Task: estimate the r2SCAN result for Gd₂Mn₃Sb₄S₁₂ (space group P-1, triclinic).
Answer: elastic constant (C45) -4.2 GPa, elastic constant (C46) -2.6 GPa and elastic constant (C56) 0.5 GPa

Q: What does r2SCAN give for Y₂RuPdC (space group P4/mmm, tetragonal)?
A: The elastic constant (C11) is 215 GPa, the elastic constant (C12) is 48.6 GPa, the elastic constant (C13) is 56.8 GPa, the elastic constant (C33) is 428 GPa, the elastic constant (C44) is 29.6 GPa and the elastic constant (C66) is 27.7 GPa.

Q: What does r²SCAN+rVV10 give for Ag₆TeS₂ (space group C2/m, monoclinic) (remark: elastically unstable)?
A: The elastic constant (C44) is 5.7 GPa, the elastic constant (C55) is 13.7 GPa, the elastic constant (C66) is -2.0 GPa, the elastic constant (C15) is 10.8 GPa, the elastic constant (C25) is 7.8 GPa and the elastic constant (C35) is 15.1 GPa.

Task: estimate the r2SCAN result for AgPt(PO₄)₂ (space group P-1, triclinic).
Answer: elastic constant (C44) 30.7 GPa, elastic constant (C55) 36.6 GPa, elastic constant (C66) 53.3 GPa, elastic constant (C14) 22.6 GPa, elastic constant (C15) 19.5 GPa and elastic constant (C16) 12.6 GPa

Task: estimate the r²SCAN+U result for Ba₂V(BO₃)₂ (space group C2/m, monoclinic).
Answer: elastic constant (C11) 245 GPa, elastic constant (C12) 88.5 GPa, elastic constant (C13) 39.5 GPa, elastic constant (C22) 238 GPa, elastic constant (C23) 64.6 GPa and elastic constant (C33) 97.8 GPa

Q: What does r²SCAN+rVV10 give for C₈H₉F₈N₄NiP (space group C2/c, monoclinic)?
A: The elastic constant (C44) is 6.5 GPa, the elastic constant (C55) is 9.8 GPa, the elastic constant (C66) is 39.7 GPa, the elastic constant (C15) is -4.5 GPa, the elastic constant (C25) is -1.3 GPa and the elastic constant (C35) is -6.6 GPa.

Task: estimate the r2SCAN result for ZrFe2P2 (space group I4/mmm).
Answer: elastic constant (C11) 400 GPa, elastic constant (C12) 110 GPa, elastic constant (C13) 116 GPa, elastic constant (C33) 346 GPa, elastic constant (C44) 122 GPa and elastic constant (C66) 159 GPa

Task: estimate the r²SCAN+rVV10 result for TiSbS₄ (space group C2/m, monoclinic).
Answer: elastic constant (C46) -20.2 GPa

Task: estimate the r2SCAN result for CaY₃Al₂ (space group Pmma, orthorhombic).
Answer: elastic constant (C44) 28.6 GPa, elastic constant (C55) 39.6 GPa and elastic constant (C66) 39.9 GPa

Q: What does r²SCAN+U give for ZnNiScO₄ (space group C2/c, monoclinic)?
A: The elastic constant (C46) is 0.9 GPa.

Q: What does r2SCAN give for ScPt₂Ga (space group P6₃/mmc, hexagonal)?
A: The elastic constant (C11) is 233 GPa, the elastic constant (C12) is 158 GPa, the elastic constant (C13) is 117 GPa, the elastic constant (C33) is 236 GPa and the elastic constant (C44) is 48.4 GPa.

Q: What does r2SCAN give for SrCuZn₃ (space group Cmcm, orthorhombic)?
A: The elastic constant (C11) is 74.4 GPa, the elastic constant (C12) is 53.0 GPa, the elastic constant (C13) is 52.7 GPa, the elastic constant (C22) is 73.3 GPa, the elastic constant (C23) is 52.9 GPa and the elastic constant (C33) is 68.6 GPa.

Q: What does r²SCAN+rVV10 give for C₄H₁₀Cl₂FeN₂ (space group C2/c, monoclinic)?
A: The elastic constant (C11) is 25.6 GPa, the elastic constant (C12) is 17.8 GPa, the elastic constant (C13) is 18.1 GPa, the elastic constant (C22) is 38.5 GPa, the elastic constant (C23) is 20.3 GPa and the elastic constant (C33) is 47.7 GPa.

Q: What does r2SCAN give for FeNiCuGe₂ (space group Pmma, orthorhombic)?
A: The elastic constant (C44) is 74.1 GPa, the elastic constant (C55) is 50.0 GPa and the elastic constant (C66) is 84.8 GPa.

Q: What does r2SCAN give for K₄UO₂(PO₄)₂ (space group P4₂/nmc, tetragonal)?
A: The elastic constant (C11) is 136 GPa, the elastic constant (C12) is 25.4 GPa, the elastic constant (C13) is 26.9 GPa, the elastic constant (C33) is 72.6 GPa, the elastic constant (C44) is 22.8 GPa and the elastic constant (C66) is 14.0 GPa.

Q: What does r2SCAN give for BaMg₂Cu₂ (space group C2/m, monoclinic)?
A: The elastic constant (C11) is 51.7 GPa, the elastic constant (C12) is 20.2 GPa, the elastic constant (C13) is 19.1 GPa, the elastic constant (C22) is 58.0 GPa, the elastic constant (C23) is 29.2 GPa and the elastic constant (C33) is 67.4 GPa.

Task: estimate the r2SCAN result for Co₂Ni₂Ir₅ (space group C2/m, monoclinic).
Answer: elastic constant (C11) 403 GPa, elastic constant (C12) 226 GPa, elastic constant (C13) 236 GPa, elastic constant (C22) 416 GPa, elastic constant (C23) 199 GPa and elastic constant (C33) 405 GPa

Q: What does r²SCAN+rVV10 give for C5H6CoO4 (space group P2/c)?
A: The elastic constant (C46) is 3.7 GPa.

Task: estimate the r²SCAN+rVV10 result for Sr₂Au₂Bi₃ (space group C2/m, monoclinic).
Answer: elastic constant (C46) -1.9 GPa

Task: estimate the r²SCAN+rVV10 result for C₁₂H₈CdN₁₀S₂ (space group Aea2, orthorhombic).
Answer: elastic constant (C44) 6.7 GPa, elastic constant (C55) 10.7 GPa and elastic constant (C66) 6.8 GPa

Q: What does r²SCAN+rVV10 give for Ag₂ZrTe₃ (space group C2/m, monoclinic)?
A: The elastic constant (C11) is 83.4 GPa, the elastic constant (C12) is 29.5 GPa, the elastic constant (C13) is 19.8 GPa, the elastic constant (C22) is 73.0 GPa, the elastic constant (C23) is 30.1 GPa and the elastic constant (C33) is 64.9 GPa.

Task: estimate the r²SCAN+rVV10 result for Se (elemental selenium) (space group Cc, monoclinic).
Answer: elastic constant (C46) 2.3 GPa

Q: What does r²SCAN+U give for Ca₂CrF₆ (space group P2₁/c, monoclinic)?
A: The elastic constant (C44) is 12.5 GPa, the elastic constant (C55) is 19.6 GPa, the elastic constant (C66) is 23.2 GPa, the elastic constant (C15) is -3.9 GPa, the elastic constant (C25) is 1.7 GPa and the elastic constant (C35) is 9.9 GPa.

Q: What does r²SCAN+rVV10 give for Bi₂Sn₄Se₇ (space group C2/m, monoclinic)?
A: The elastic constant (C11) is 63.4 GPa, the elastic constant (C12) is 7.4 GPa, the elastic constant (C13) is 21.2 GPa, the elastic constant (C22) is 132 GPa, the elastic constant (C23) is 9.0 GPa and the elastic constant (C33) is 78.6 GPa.